scalar-relativistic PBE0 run on neutral Fe atom interacting with a neutral I atom in vacuum, lowest-energy state found, classical scattering from the repulsive branch, as a function of c.m. collision energy (remark: not checked against measurements) finished: diffusion cross-section Q⁽¹⁾ at E = 100 eV = 4.49 Å², diffusion cross-section Q⁽¹⁾ at E = 300 eV = 2.82 Å², diffusion cross-section Q⁽¹⁾ at E = 1000 eV = 1.51 Å², diffusion cross-section Q⁽¹⁾ at E = 3000 eV = 0.795 Å²
scalar-relativistic LDA run on an isolated pair of neutral Ar and Y atoms, lowest electronic state found, classical scattering by the repulsive part of the potential, by centre-of-mass energy (remark: not checked against measurements) finished: diffusion cross-section Q⁽¹⁾ at E = 100 eV = 4.31 Å², diffusion cross-section Q⁽¹⁾ at E = 300 eV = 2.51 Å², diffusion cross-section Q⁽¹⁾ at E = 1000 eV = 1.22 Å², diffusion cross-section Q⁽¹⁾ at E = 3000 eV = 0.583 Å²
scalar-relativistic Hartree-Fock run on neutral He atom interacting with a neutral Hf atom in vacuum, lowest-energy state found, classical scattering from the repulsive branch, as a function of c.m. collision energy (remark: not checked against measurements) finished: diffusion cross-section Q⁽¹⁾ at E = 100 eV = 1.75 Å², diffusion cross-section Q⁽¹⁾ at E = 300 eV = 0.892 Å², diffusion cross-section Q⁽¹⁾ at E = 1000 eV = 0.380 Å², diffusion cross-section Q⁽¹⁾ at E = 3000 eV = 0.154 Å²
scalar-relativistic Hartree-Fock run on neutral Ar atom interacting with a neutral Rb atom in vacuum, lowest-energy state found, classical scattering from the repulsive branch, as a function of c.m. collision energy (remark: not checked against measurements) finished: diffusion cross-section Q⁽¹⁾ at E = 100 eV = 4.68 Å², diffusion cross-section Q⁽¹⁾ at E = 300 eV = 2.58 Å², diffusion cross-section Q⁽¹⁾ at E = 1000 eV = 1.20 Å², diffusion cross-section Q⁽¹⁾ at E = 3000 eV = 0.572 Å²
scalar-relativistic r2SCAN run on neutral Cl atom interacting with a neutral Ta atom in vacuum, lowest-energy state found, classical scattering from the repulsive branch, as a function of c.m. collision energy (remark: not checked against measurements) finished: diffusion cross-section Q⁽¹⁾ at E = 100 eV = 4.12 Å², diffusion cross-section Q⁽¹⁾ at E = 300 eV = 2.55 Å², diffusion cross-section Q⁽¹⁾ at E = 1000 eV = 1.35 Å², diffusion cross-section Q⁽¹⁾ at E = 3000 eV = 0.698 Å²
scalar-relativistic MP2 run on neutral He atom interacting with a neutral Sc atom in vacuum, lowest-energy state found, classical scattering from the repulsive branch, as a function of c.m. collision energy (remark: not checked against measurements) finished: diffusion cross-section Q⁽¹⁾ at E = 100 eV = 1.28 Å², diffusion cross-section Q⁽¹⁾ at E = 300 eV = 0.580 Å², diffusion cross-section Q⁽¹⁾ at E = 1000 eV = 0.211 Å², diffusion cross-section Q⁽¹⁾ at E = 3000 eV = 0.0647 Å²
scalar-relativistic MP2 run on neutral Pd atom interacting with a neutral Cs atom in vacuum, lowest-energy state found, classical scattering from the repulsive branch, as a function of c.m. collision energy (remark: not checked against measurements; less sure, as one determinant describes the pair poorly) finished: diffusion cross-section Q⁽¹⁾ at E = 1000 eV = 2.04 Å², diffusion cross-section Q⁽¹⁾ at E = 3000 eV = 1.10 Å²
scalar-relativistic ωB97M-V run on neutral B atom interacting with a neutral Y atom in vacuum, lowest-energy state found, classical scattering from the repulsive branch, as a function of c.m. collision energy (remark: not checked against measurements) finished: diffusion cross-section Q⁽¹⁾ at E = 100 eV = 2.42 Å², diffusion cross-section Q⁽¹⁾ at E = 300 eV = 1.35 Å², diffusion cross-section Q⁽¹⁾ at E = 1000 eV = 0.597 Å², diffusion cross-section Q⁽¹⁾ at E = 3000 eV = 0.247 Å²